Simulation summary

At the rev-vdW-DF2 level, an ordered monolayer of the thiol C8H18S (R-SH → RS* + ½ H2, R = octyl) on bare Pt(111) surface (areal density 4.28 nm⁻², 2-molecule supercell) shows a number of gauche bonds in the tails of 0 per cell, a mean number of bonds to the surface of 2 per molecule and a mean bond length from the molecule's S to the surface's Pt of 2.31 Å.
According to rev-vdW-DF2, an ordered monolayer of the phosphonic acid C12H27O3P (R-PO(OH)2 → RPO3H* + ½ H2, R = dodecyl) on bare Ir(111) surface (areal density 4.49 nm⁻², 2-molecule supercell) has a number of gauche bonds in the tails of 0 per cell, a mean number of bonds to the surface of 2 per molecule and a mean bond length from the molecule's O to the surface's Ir of 2.19 Å.
At the rev-vdW-DF2 level, an ordered monolayer of the alkene C6H12 (Ge-H* + R-CH=CH2 → Ge-CH2CH2R*, R = butyl) on Ge(100)-(2×1):H with one H per dimer Ge (areal density 3.13 nm⁻², 1-molecule supercell) shows a number of gauche bonds in the tails of 0 per cell, a mean number of bonds to the surface of 1 per molecule and a bond length from the molecule's C to the surface's Ge of 2.00 Å.
At the rev-vdW-DF2 level, an ordered monolayer of the carboxylic acid C12H24O3 (R-COOH → RCOO* + H*, R = 11-hydroxyundecyl, H* on a surface anion) on pristine α-Al2O3(0001) (areal density 3.41 nm⁻², 2-molecule supercell) shows a number of gauche bonds in the tails of 0 per cell, a mean number of bonds to the surface of 1.5 per molecule and a mean bond length from the molecule's O to the surface's Al of 1.84 Å.
According to rev-vdW-DF2, an ordered monolayer of the sulfonic acid C18H38O3S (R-SO3H → RSO3* + H*, R = octadecyl, H* on a surface anion) on clean (001) surface of monoclinic WO3 (areal density 3.69 nm⁻², 2-molecule supercell) has a number of gauche bonds in the tails of 0 per cell, a mean number of bonds to the surface of 1 per molecule and a mean bond length from the molecule's O to the surface's W of 2.09 Å.
According to rev-vdW-DF2, an ordered monolayer of the amine C18H39N (R-NH2 → RNH2*, R = octadecyl) on bare Cu(111) (3.64 molecules per nm², 1 per cell) has a number of gauche bonds in the tails of 0 per cell, a mean number of bonds to the surface of 1 per molecule and a bond length from the molecule's N to the surface's Cu of 2.18 Å.
According to rev-vdW-DF2, an ordered monolayer of the thiol C12H26S (R-SH → RS* + H*, R = dodecyl, H* on a surface anion) on clean (-111) surface of monoclinic HfO2 (areal density 4.58 nm⁻², 2-molecule supercell) (remark: protons moved, so the layer isn't quite the equation's product) has a number of gauche bonds in the tails of 0 per cell, a mean number of bonds to the surface of 1 per molecule and a mean bond length from the molecule's S to the surface's Hf of 2.76 Å.
At the rev-vdW-DF2 level, an ordered monolayer of the thiol C6H5F9S (R-SH → RS* + ½ H2, R = 1H,1H,2H,2H-perfluorohexyl) on bare Mo(110) surface (areal density 2.86 nm⁻², 1-molecule supercell) shows a number of gauche bonds in the tails of 0 per cell, a mean number of bonds to the surface of 3 per molecule and a mean bond length from the molecule's S to the surface's Mo of 2.47 Å.
At the rev-vdW-DF2 level, an ordered monolayer of the thiol C12H26S (R-SH → RS* + H*, R = dodecyl, H* on a surface anion) on bare Cu2O(111) surface (areal density 4.84 nm⁻², 3-molecule supercell) (remark: a non-stoichiometric surface may be more stable; the molecules pull a cation off the surface, and may etch it) shows a number of gauche bonds in the tails of 0 per cell, a mean number of bonds to the surface of 2.33 per molecule and a mean bond length from the molecule's S to the surface's Cu of 2.26 Å.
At the rev-vdW-DF2 level, an ordered monolayer of the thiol C12H23F3S (R-SH → RS* + ½ H2, R = 12,12,12-trifluorododecyl) on bare Co(0001) surface (areal density 3.17 nm⁻², 1-molecule supercell) shows a number of gauche bonds in the tails of 0 per cell, a mean number of bonds to the surface of 3 per molecule and a mean bond length from the molecule's S to the surface's Co of 2.30 Å.
At the rev-vdW-DF2 level, an ordered monolayer of the phosphonic acid C8H19O3P (R-PO(OH)2 → RPO3H* + ½ H2, R = octyl) on bare Ru(0001) surface (areal density 3.97 nm⁻², 1-molecule supercell) shows a number of gauche bonds in the tails of 0 per cell, a mean number of bonds to the surface of 3 per molecule and a mean bond length from the molecule's O to the surface's Ru of 2.26 Å.
At the rev-vdW-DF2 level, an ordered monolayer of the carboxylic acid C9H18O2 (R-COOH → RCOO* + H*, R = octyl, H* on a surface anion) on bare monoclinic ZrO2(-111) (4.51 molecules per nm², 2 per cell) shows a number of gauche bonds in the tails of 0 per cell, a mean number of bonds to the surface of 1.5 per molecule and a mean bond length from the molecule's O to the surface's Zr of 2.22 Å.
At the rev-vdW-DF2 level, an ordered monolayer of the thiol C12H26S (R-SH → RS* + H*, R = dodecyl, H* on a surface anion) on bare (101)-oriented anatase TiO2 substrate (areal density 5.17 nm⁻², 2-molecule supercell) (remark: protons moved, so the layer isn't quite the equation's product) shows a number of gauche bonds in the tails of 0 per cell, a mean number of bonds to the surface of 1 per molecule and a mean bond length from the molecule's S to the surface's Ti of 2.60 Å.
At the rev-vdW-DF2 level, an ordered monolayer of the phosphonic acid C11H25O3P (R-PO(OH)2 → RPO3H* + ½ H2, R = undecyl) on bare W(110) surface (areal density 4.04 nm⁻², 2-molecule supercell) shows a number of gauche bonds in the tails of 0 per cell, a mean number of bonds to the surface of 3 per molecule and a mean bond length from the molecule's O to the surface's W of 2.30 Å.
According to rev-vdW-DF2, an ordered monolayer of the phosphonic acid C10H6F17O3P (R-PO(OH)2 → RPO3* + H2, R = 1H,1H,2H,2H-perfluorodecyl) on bare TiN(100) surface (areal density 2.8 nm⁻², 1-molecule supercell) has a number of gauche bonds in the tails of 0 per cell, a mean number of bonds to the surface of 3 per molecule and a mean bond length from the molecule's O to the surface's Ti of 2.02 Å.
According to rev-vdW-DF2, an ordered monolayer of the silanetriol C11H26O4Si (O-H* + R-Si(OH)3 → O-Si(OH)2R* + H2O, R = 11-hydroxyundecyl) on low-cristobalite SiO2(101) with single (non-geminal) silanols at an areal density of 4.9 nm⁻² (areal density 2.45 nm⁻², 1-molecule supercell) (remark: the silanes aren't cross-linked) has a number of gauche bonds in the tails of 0 per cell, a mean number of bonds to the surface of 1 per molecule and a bond length from the molecule's Si to the surface's O of 1.66 Å.
At the rev-vdW-DF2 level, an ordered monolayer of the thiol C4H10S (R-SH → RS* + ½ H2, R = butyl) on bare Ni(111) (5.5 molecules per nm², 2 per cell) shows a number of gauche bonds in the tails of 0 per cell, a mean number of bonds to the surface of 3 per molecule and a mean bond length from the molecule's S to the surface's Ni of 2.30 Å.
According to rev-vdW-DF2, an ordered monolayer of the phosphonic acid C18H39O3P (R-PO(OH)2 → RPO3H* + ½ H2, R = octadecyl) on bare Ag(111) surface (areal density 4.63 nm⁻², 1-molecule supercell) has a number of gauche bonds in the tails of 0 per cell, a mean number of bonds to the surface of 2 per molecule and a mean bond length from the molecule's O to the surface's Ag of 2.25 Å.
At the rev-vdW-DF2 level, an ordered monolayer of the alkyne C12H5F17 (Si-H* + R-C≡CH → Si-CH=CHR*, R = 1H,1H,2H,2H-perfluorodecyl) on Si(100)-(2×1), with one H on each dimer atom (2.26 molecules per nm², 2 per cell) shows a number of gauche bonds in the tails of 0 per cell, a mean number of bonds to the surface of 1 per molecule and a mean bond length from the molecule's C to the surface's Si of 1.88 Å.